* Sc4AlInN6 (Cm): GGA-PBE (remark: doubtful: it includes the strain energy of another functional's geometry) Sc₂InN₃–Sc₂AlN₃ mixing energy (C2/m endmembers as reference) 1.509 meV per atom